Simulation summary

We ran PBEsol on the (001) surface of Ba3Ag2Sn2 in C2/m (7.8 Å film) and found that its work function is 2.73 eV.